DFT results

According to DFT-r2SCAN, Si3N4 (space group P31c) (α-Si3N4-type structure, in tension along [0001], other stresses relaxed) has a distance between the Si-N neighbours that the load stretches most (at 27.5% tensile strain) of 2.109 Å and a distance between the Si-N neighbours that the load stretches most (at 30% tensile strain) of 2.223 Å.